{"formula": "slab of Ge(100)-(2×1) with one OH and one H bonded to every dimer, OH lining one side of the row and H the other", "case": "etch step (*Ge)2(*GeH)Ge(OH) + HF(g) → (*Ge)2(*GeH)GeF + H2O(g) (HF replacing OH), at the Ge that starts bonded to O at 1.80, Ge at 2.44, Ge at 2.45 and Ge at 2.52 Å, whose 1.80 Å bond breaks, 1.28 nm² cell", "xc": "rev-vdW-DF2//r2SCAN+rVV10", "remark": "not checked against measurements", "adsorption energy before reaction (negative if bound) [eV]": -0.80, "reaction energy (from the separated reactants to the separated products) [eV]": -0.28, "reaction energy (from the separated reactants to the adsorbed products, before desorption) [eV]": -0.81, "desorption energy of the gaseous product [eV]": 0.52}
{"formula": "hydroxylated α-Al2O3(0001) surface bearing 15.3 bridging OH per nm²", "case": "reaction O-Al(OMe)2* + H2O → O-Al(OH)(OMe)* + MeOH (co-reactant's ligand exchange; following O-H* + Al(OMe)3 → O-Al(OMe)2* + MeOH; the grafted Al is bonded to one O and two OH of the surface), 1.37 nm² cell", "xc": "r2SCAN+rVV10", "remark": "not checked against measurements", "adsorption energy before reaction (negative if bound) [eV]": -0.76, "reaction energy (from the separated reactants to the separated products) [eV]": 0.08, "reaction energy (from the separated reactants to the separated products, at the best site found) [eV]": -0.04, "reaction energy (from the separated reactants to the adsorbed products, before desorption) [eV]": -0.44, "desorption energy of the gaseous product [eV]": 0.52}